DFT results

## Hf<sub>5</sub>Zn in Cmmm, orthorhombic
r²SCAN+SOC results
remark: doubtful: it includes the strain energy of another functional's geometry
energy of formation: 0.00 eV per atom

## NaTaOCl<sub>4</sub> in C2/m, monoclinic, 2D sheet, 2 ML
optB88-vdW results
remark: doubtful: the cells may differ in a second way, such as a distortion that only some of them made, so their differences needn't come from the stated change
hole mass (harmonic mean over directions): 2.844 m_e

## CsKPdH<sub>4</sub> in I-4m2, tetragonal, Cs-site Ba, on 1 of 4 sublattice sites
DFT-r2SCAN results
lattice constant a: 6.014 Å
lattice constant c: 8.190 Å
mean distance from the doped site to its 8 nearest neighbours: 2.782 Å
change in volume per atom: -4.506 %

## MgZnAgF<sub>5</sub> in Cmc2<sub>1</sub>, orthorhombic
DFT (LDA) results
remark: doubtful
hole mass (harmonic mean over directions): 3.545 m_e

## V3Cu in Cmmm, (010) surface, 9.7 Å film
HISS results
remark: doubtful: it includes the strain energy of another functional's geometry
surface energy: 2.51 J/m²

## BaLa<sub>2</sub>Co(11-20) slab in P-3m1, trigonal, 10.1 Å thin film
DFT-HSE06 results
calculated band gap: 0.00 eV

## Zr4SiC2 in Cmcm
DFT-r2SCAN results
volume: 16.2 Å³ per atom

## Ni<sub>2</sub>Au<sub>3</sub>CuSn<sub>6</sub> in P-31m, trigonal
vdW-DF-cx results
density of states within about 0.4 eV of the Fermi level: 0.404 states/eV per atom

## InGaPAs(100) slab in Pmm2, orthorhombic, 10.1 Å thin film
HISS results
remark: doubtful: it includes the strain energy of another functional's geometry
surface energy: 0.71 J/m²

## GaAlPAs in Pmm2, orthorhombic, Al-site Cd, on 1 of 8 sublattice sites
vdW-DF results
remark: doubtful: it includes the strain energy of another functional's geometry
substitution energy: 1.90 eV

## Al<sub>2</sub>TeSe in P3m1, trigonal, Al-site Cd (site 2 of 4), on 1 of 16 sublattice sites
r²SCAN+D3(BJ) results
remark: doubtful: the moment doesn't fit the electron count, so bands are partly filled on this k-mesh
calculated widest gap near the Fermi level: 0.916 eV
calculated gap between filled and empty levels: 0.000 eV

## Cs<sub>2</sub>TlRuF<sub>6</sub>(110) slab in Fm-3m, cubic, 13.0 Å thin film
r²SCAN+D3(BJ)-ATM results
surface energy: 0.17 J/m²

## PtPd<sub>3</sub>Ag<sub>2</sub>(001) slab in P2<sub>1</sub>/m, monoclinic, 8.4 Å thin film
r²SCAN+SOC results
remark: doubtful: it includes the strain energy of another functional's geometry
surface energy: 1.46 J/m²

## SrPd<sub>2</sub>GaSi in P4/nmm, tetragonal
DFT-r2SCAN results
density of states within about 0.4 eV of the Fermi level: 0.524 states/eV per atom

## YSc<sub>4</sub> in I4/mmm, tetragonal, neutral Y vacancy defect, Y-rich case, periodic cell with 25 atoms
MACE-MPA-0 (machine-learned potential) results
defect formation energy: 1.34 eV

## NbAu<sub>4</sub>Ag(110) slab in P4/mmm, tetragonal, 6.1 Å thin film
DFT-r2SCAN results
density of states within about 0.2 eV of the Fermi level: 0.601 states/eV per atom

## Hf<sub>4</sub>TiC<sub>5</sub>(100) slab in I4/m, tetragonal, 3.6 Å thin film
DFT-HSE06 results
calculated band gap: 0.00 eV

## BiScTe<sub>3</sub> in R3m, rhombohedral, 2D sheet, 1L nanosheet
rev-vdW-DF2 results
cleavage energy: 0.38 J/m²

## BaSr<sub>2</sub>Ga<sub>2</sub>Si<sub>2</sub>(100) slab in Immm, orthorhombic, 10.4 Å thin film
HSE12s results
density of states within about 0.2 eV of the Fermi level: 0.631 states/eV per atom

## CaMg2Hf9N3 in P-3m1
AM05 results
remark: doubtful: it includes the strain energy of another functional's geometry
energy of formation: -0.65 eV per atom

## Hf4ZrCo5 in P4/mmm, (110) surface, 8.8 Å film
DFT-r2SCAN results
mean distance to the nearest neighbour: 2.627 Å
distance between the film's outermost nuclei: 6.936 Å
shortest distance between two atoms: 2.540 Å

## CoNi2Cu2 in P-3m1
DFT-r2SCAN results
density of states within about 0.4 eV of the Fermi level: 0.773 states/eV per atom
spin polarisation near the Fermi level: -62.78 %
largest spin moment on one atom: 1.994 μB

## AgIn<sub>2</sub>Te<sub>3</sub>I in Cm, monoclinic, Te-site Cl (next to 3 In), doped with 16.7% chlorine
BLYP results
calculated gap between filled and empty levels: 0.000 eV

## LaPdCd(10-10) slab in P-62m, hexagonal, 19.8 Å thin film
DFT-PBEsol results
surface energy: 1.19 J/m²